{"formula": "CdIn2Se4", "sg": "I-42m", "xc": "r2SCAN+rVV10", "ρ_calc [g cm⁻³]": 5.50, "energy above the convex hull of competing phases [meV per atom]": -23, "cohesive energy [eV/atom]": 3.20, "experiment": "CdIn2Se4 (tetragonal pseudocubic, P-42m): density = 5.54 g/cm³"}
{"formula": "NiAs-type IrSb", "xc": "r2SCAN+rVV10", "ρ_calc [g cm⁻³]": 13.47, "cohesive energy [eV/atom]": 5.42, "DOS(E_F) [per eV per atom]": 0.439}
{"formula": "Li4PdPt3H4", "sg": "P4/mmm", "xc": "vdW-DF-cx", "ρ_calc [g cm⁻³]": 10.32, "energy above the convex hull of competing phases [meV per atom]": 28}
{"formula": "CaMgInP2", "sg": "R-3m", "xc": "r2SCAN+rVV10", "ρ_calc [g cm⁻³]": 3.48, "cohesive energy [eV/atom]": 3.70}
{"formula": "Pb2IBr2Cl", "sg": "Pmc21", "xc": "optB88-vdW", "ρ_calc [g cm⁻³]": 6.46}
{"formula": "B1 RbCl", "xc": "r2SCAN+rVV10", "ρ_calc [g cm⁻³]": 2.86, "energy above the convex hull of competing phases [meV per atom]": -352, "cohesive energy [eV/atom]": 3.35, "experiment": "density = 2.797 g/cm³ (rock salt, 300 K, X-ray density), cohesive energy = 152.4 kcal/mol"}
{"formula": "Mg2Ni3Be", "sg": "R-3m", "xc": "r2SCAN", "ρ_calc [g cm⁻³]": 5.27, "energy above the convex hull of competing phases [meV per atom]": 30, "cohesive energy [eV/atom]": 3.75, "DOS(E_F) [per eV per atom]": 0.57}
{"formula": "Pd3Tl2Se2", "sg": "R-3m", "xc": "r2SCAN+rVV10", "ρ_calc [g cm⁻³]": 10.16, "energy above the convex hull of competing phases [meV per atom]": -22, "cohesive energy [eV/atom]": 3.75, "DOS(E_F) [per eV per atom]": 0.47}
{"formula": "CaCN2", "sg": "R-3m", "xc": "r2SCAN+rVV10", "ρ_calc [g cm⁻³]": 2.32, "energy above the convex hull of competing phases [meV per atom]": -451, "cohesive energy [eV/atom]": 5.94, "experiment": "density = 2.292 g/cm³ (293 K)"}
{"formula": "Ca5Ge5H2Br14", "sg": "P3m1", "xc": "vdW-DF-cx", "ρ_calc [g cm⁻³]": 3.66, "energy above the convex hull of competing phases [meV per atom]": 43}
{"formula": "SrZnGa", "sg": "P-6m2", "xc": "r2SCAN", "ρ_calc [g cm⁻³]": 4.97, "energy above the convex hull of competing phases [meV per atom]": 13, "DOS(E_F) [per eV per atom]": 0.56}
{"formula": "LuCoC", "sg": "P42/mmc", "xc": "r2SCAN+rVV10", "ρ_calc [g cm⁻³]": 9.65, "DOS(E_F) [per eV per atom]": 0.36}